| compound | space group | functional | result | measured |
|---|---|---|---|---|
| SbTe | P$\bar{3}$m1, No. 164 | r2SCAN+D4 | density 6.34 g/cm³; energy above competing phases 3 meV/atom; states at Fermi level 0.02 per eV per atom | - |
| Mn$_{3}$Co$_{2}$RhAs$_{3}$ | Amm2, No. 38 | DFT-r2SCAN | density 8.14 g/cm³; energy above competing phases 32 meV/atom; cohesive energy 4.05 eV/atom; states at Fermi level 0.36 per eV per atom | - |
| TlCuMn$_{3}$Se$_{4}$ | Cmme, No. 67 | DFT-r2SCAN | density 5.30 g/cm³; energy above competing phases 34 meV/atom; cohesive energy 3.58 eV/atom | - |
| Mn$_{2}$NiAl | P4mm, No. 99 | r2SCAN+rVV10 | density 6.28 g/cm³; energy above competing phases 21 meV/atom; cohesive energy 4.21 eV/atom; states at Fermi level 0.50 per eV per atom | - |
| CsRb | Fm$\bar{3}$m, No. 225 | DFT-PBE | density 1.59 g/cm³; energy above competing phases 92 meV/atom; cohesive energy 0.65 eV/atom; states at Fermi level 1.02 per eV per atom | - |
| CuAlTe$_{2}$ | I$\bar{4}$2d, No. 122 | DFT-r2SCAN | density 5.24 g/cm³; energy above competing phases -46 meV/atom; cohesive energy 3.43 eV/atom | density = 5.5 g/cm³ (chalcopyrite) |
| FeSeI | I2$_{1}$2$_{1}$2$_{1}$, No. 24 | DFT-r2SCAN | density 4.48 g/cm³; cohesive energy 3.09 eV/atom | - |
| half-Heusler ZrCoAs | - | DFT (LDA) | density 7.98 g/cm³ | - |